{"formula": "Hf6Zr2N", "sg": "Fm-3m", "case": "W substituting for Hf, 1 in 24", "xc": "DFT-PBEsol", "substitution energy [eV]": 1.2}
{"formula": "(010)-oriented orthorhombic Sr2HfTe4 surface", "sg": "Pbam, #55", "case": "19.7 Å film", "xc": "DFT-HSE06", "mean distance to the nearest neighbour [Å]": 2.984, "distance between the film's outermost nuclei [Å]": 18.82, "shortest distance between two atoms [Å]": 2.805}
{"formula": "Ir3PtNi4Si8", "sg": "Pm", "case": "neutral Ni vacancy (site 2 of 4), 32-atom cell", "xc": "DFT-r2SCAN", "density of states within about 0.4 eV of the Fermi level [states/eV per atom]": 0.248}
{"formula": "monoclinic TiHf3Se8", "sg": "P2/m, #10", "xc": "r2SCAN+D3(BJ)", "mean distance from Hf to its 6 nearest neighbours [Å]": 2.653}
{"formula": "(100)-oriented orthorhombic HfSi2C3 surface", "sg": "Imm2, #44", "case": "9.6 Å film", "xc": "DFT-PBEsol", "electron affinity [eV]": 3.5}
{"formula": "NaFeGe2O6 pyroxene", "case": "neutral Fe vacancy, 40-atom cell", "xc": "DFT-HSE06", "remark": "not the ground state", "theoretical gap between filled and empty levels [eV]": 0.092, "net spin moment of the cell [μB]": 12, "largest spin moment on one atom [μB]": 4.053}
{"formula": "tetragonal TaRuPd2", "sg": "P4/mmm, #123", "case": "Ta-site Hf, 1 in 8", "xc": "vdW-DF3-opt1", "density of states within about 0.4 eV of the Fermi level [states/eV per atom]": 0.700}
{"formula": "Cd2SnO4", "sg": "Pbam", "case": "Zr substituting for Cd, 1 in 8", "xc": "DFT (LDA)", "remark": "doubtful: it includes the strain energy of another functional's geometry", "substitution energy [eV]": -4.3}
{"formula": "tetragonal SrAu2Ag2", "sg": "I4/mmm, #139", "case": "Ag-site Pd, 1 in 10", "xc": "BEEF-vdW", "substitution energy [eV]": -0.3}
{"formula": "NbSn2S6", "case": "neutral S antisite on the Sn site in a sheet, 27-atom cell, from the pure elements", "xc": "DFT-HSE06", "remark": "doubtful: it includes the strain energy of another functional's geometry", "formation energy [eV]": 2.7}
{"formula": "monoclinic In3Ga4P2As5", "sg": "Cm, #8", "xc": "MACE-MPA-0 (machine-learned potential)", "transverse speed of sound in a polycrystal [km/s]": 2.369, "elastic Debye temperature [K]": 268.2}
{"formula": "triclinic CoNi3Pt4", "sg": "P1, #1", "xc": "SevenNet-l3i5 (machine-learned potential)", "volume [Å³ per atom]": 13}
{"formula": "rhombohedral BiSb7", "sg": "R3m, #160", "xc": "DFT (LDA)", "theoretical band gap [eV]": 0.0}
{"formula": "Ba2Se3", "sg": "I41md", "case": "(110) surface, 12.8 Å film", "xc": "r2SCAN+SOC", "ionization potential [eV]": 4.8}
{"formula": "TaNb2Al", "sg": "P4/mmm", "case": "(110) surface, 4.8 Å film", "xc": "r2SCAN+SOC", "surface energy [J/m²]": 2.2}
{"formula": "Ac2MnO2Se2", "sg": "P-1", "xc": "HLE17", "largest spin moment on one atom [μB]": 4.539}
{"formula": "orthorhombic Sr2CaWN4", "sg": "Pmn21, #31", "case": "W-site Ta, 1 in 4", "xc": "DFT-HSE06", "theoretical widest gap near the Fermi level [eV]": 2.197, "theoretical gap between filled and empty levels [eV]": 0.854, "net spin moment of the cell [μB]": 1, "largest spin moment on one atom [μB]": 0.490}
{"formula": "Hf2PtS3Se3", "case": "Bi substituting for Se (site 1 of 3) in a sheet, 1 in 9", "xc": "DFT-HSE06", "theoretical widest gap near the Fermi level [eV]": 0.344, "theoretical gap between filled and empty levels [eV]": 0.000}
{"formula": "triclinic H2VSeO5", "sg": "P-1, #2", "case": "Se-site Sb, 1 in 4", "xc": "rVV10", "theoretical widest gap near the Fermi level [eV]": 1.491, "theoretical gap between filled and empty levels [eV]": 0.000}
{"formula": "orthorhombic Zr2IBr5", "sg": "Amm2, #38", "case": "neutral I antisite on the Br site (site 2 of 3), 32-atom cell", "xc": "r2SCAN+D3(BJ)", "mean outward shift of the defect site's first shell of neighbours [Å]": 0.028, "largest shift of a host atom [Å]": 0.123}
{"formula": "orthorhombic CrMo3Fe2", "sg": "Amm2, #38", "xc": "DFT-PBEsol", "net magnetic moment [μB per atom]": 0.7}
{"formula": "(100)-oriented orthorhombic RuWO5 surface", "sg": "Pmma, #51", "case": "3.8 Å film", "xc": "DFT-HSE06", "theoretical band gap [eV]": 0.0}
{"formula": "(001)-oriented orthorhombic Y2GaTe surface", "sg": "Cmcm, #63", "case": "6.2 Å film", "xc": "DFT-PBEsol", "density of states within about 0.2 eV of the Fermi level [states/eV per atom]": 1.032}
{"formula": "triclinic FeCo2Pd2", "sg": "P-1, #2", "xc": "DFT-PBEsol", "net magnetic moment [μB per atom]": 1.4}
{"formula": "Mg4Pd5Bi4", "sg": "R3m", "case": "In substituting for Mg (13-fold site), 6.25% In", "xc": "DFT-r2SCAN", "density of states within about 0.4 eV of the Fermi level [states/eV per atom]": 0.335}
{"formula": "CoNi2Zn", "sg": "I4/mmm", "xc": "DFT (LDA)", "remark": "doubtful: it includes the strain energy of another functional's geometry", "formation energy [eV per atom]": 0.0}
{"formula": "orthorhombic CrGaS3", "sg": "Cmc21, #36", "xc": "PBE0-1/3", "theoretical band gap [eV]": 3.2}
{"formula": "zincblende ZnS", "sg": "F-43m, #216", "case": "Zn-site Co, 25% Co", "xc": "PBEsol+DMFT", "largest lasting moment of a d shell in the paramagnet [μB]": 2.821, "largest instantaneous moment of a d shell [μB]": 2.859}
{"formula": "tetragonal Mg2Ir2Si", "sg": "P4/mbm, #127", "xc": "TM", "density of states within about 0.2 eV of the Fermi level [states/eV per atom]": 0.457}
{"formula": "SrPd4Si2", "sg": "P42/mnm", "case": "neutral Pd vacancy, 28-atom cell", "xc": "DFT-HSE06", "density of states within about 0.4 eV of the Fermi level [states/eV per atom]": 0.374}
{"formula": "monoclinic TlCdFBr2", "sg": "P21/m, #11", "case": "atomically thin sheet, 1 layer", "xc": "rev-vdW-DF2", "cleavage energy [J/m²]": 0.2}
{"formula": "monoclinic BiIn3Se6", "sg": "P21/m, #11", "xc": "OFR2", "remark": "doubtful: it includes the strain energy of another functional's geometry", "formation energy [eV per atom]": -0.5}